Computed values

formula  symmetry  case  theory  remark  result
HgIn  R3̄m  -  DFT-PBE  -  N(E) within ~0.2 eV of EF 0.425 states/eV per atom; mean Fermi speed 11.99 10⁵ m/s
Mg₂PtLi  P6₃/mmc  -  PET-OMAD-S (machine-learned potential)  -  elastic stiffness coefficient c44 23.59 GPa
MgZnO₂  P3m1  (0001) plane strained biaxially by +1.5%  rSCAN  -  volume per atom 11.9 Å^3/atom
Mg₂Zn₂S₃Se  P3m1  -  HSEsol  -  calculated Eg^dir 2.759 eV
LiCdIn₂  F4̄3m  -  DFT (LDA)  doubtful: it includes the strain energy of another functional's geometry  heat of formation -0.11 eV atom⁻¹
hexagonal GeSb₄Te₇  P3̄m1  -  DFT-PBE  doubtful: the gap is so narrow that the bands may be crossed or inverted  calculated Eg^dir 0.129 eV
Cd₂SSe  P3m1  -  DFT-PBE  -  crystal density 4.981 g/cm3; average nearest-neighbor distance 2.610 angstrom; unit-cell parameter a 4.293 angstrom; c-axis lattice parameter 14.03 angstrom; avg. NN distance at the Cd site (4 neighbors) 2.630 angstrom
NaLiTaO2  Cm  -  PET-OMat-S (machine-learned potential)  -  θD from elastic constants 328.1 K